Simulation summary

Formula	Space group	System	Theory	Remark	Result
Ba4Ge2SeS7	#1	-	PBEsol+D3(BJ)	doubtful	effective mass of electrons 0.71 m₀
SnGe5Si2	Amm2	-	MACE-MPA-0 (machine-learned potential)	without LO-TO splitting	ω_max(Γ) 329 cm⁻¹
LaY3O4Br2I2	#107	-	r2SCAN+D3(BJ)-ATM	-	effective mass of electrons 1.73 m₀
PtMo2S3Se3	#156	-	GFN1-xTB (tight binding)	doubtful: it relaxed to a cell whose proportions differ from the given one's by over 8%	N(E) within ~0.2 eV of E_F 0.487 states/eV per atom
W2S3Te	Pm	-	r2SCAN+D3(BJ)	-	highest Γ-point phonon frequency of the simulation cell 417.9 cm⁻¹
KIn2ClBr2	I4/mmm	-	DFT (LDA)	-	relative permittivity ε_r (electronic contribution, averaged over directions) 5.171; directionally averaged long-wavelength refractive index 2.274
Ti2WPd3Ge3	Amm2	-	DFT (PBEsol)	without LO-TO splitting	ω_max(Γ) 277 cm⁻¹
RbLiHgTe	#216	-	hybrid DFT (HSE06)	-	calculated density 5.343 g/cc; mean distance to the closest neighbouring atom 3.489 Å; unit-cell parameter a 8.056 Å; average distance from the Li site to its 8 nearest neighbors 3.489 Å
LiScTe2	#164	-	DFT (r2SCAN)	-	total (electronic + ionic) dielectric constant 20.7
KLiCdTe2	P3m1	-	TM	-	ΔH_f -0.84 eV/atom
Zn2LaCu	#216	-	LAK	-	cell volume per atom 20.6 A^3/atom
Al3InSe4	#221	+1.6% uniaxial strain along [110]	DFT (PBEsol)	-	cell volume per atom 21.1 A^3/atom